Computed values

We ran ωB97X-D3(BJ) on gaseous TaCl4(NEtMe)⁺ (doublet, cation of: tetrachloro(ethylmethylamido)tantalum) (remark: the ion is at best metastable) and found that its widest angle at tantalum between Ta–Cl and Ta–N bonds is 130 deg.